Calculated properties

DFT-HSE06 predicts that S (space group P3221) has a computed E_g^dir of 3.396 eV.